First-principles data

Within r2SCAN meta-GGA, Cr on La's site in hexagonal La2O3 [P-3m1] (in its lowest form at each charge) (remark: the supercell may bias an open shell's anisotropy; not checked against measurements) is found to have a strain derivative of the defect formation energy, dE_f/dε, for biaxial tension in the (001) plane, q = +1, EF at the VBM of 220 meV/% and a rate of change of formation energy with axial tensile strain, stress applied along [100] only, charge +1, electron chemical potential at the valence band maximum of 42 meV/%.

A Be atom occupying a Ga lattice site (Be(Ga)) in beta-Ga2O3 (in its lowest form at each charge) was studied in DD-r2SCAN (remark: the supercell may bias an open shell's anisotropy; not checked against measurements), where its slope of the defect formation energy versus biaxial strain in the (001) plane (tensile positive) for charge state 0 equals 140 meV/% and its dE_f/dε (uniaxial stress ∥ [100], tensile ε > 0, q = 0) equals 28 meV/%.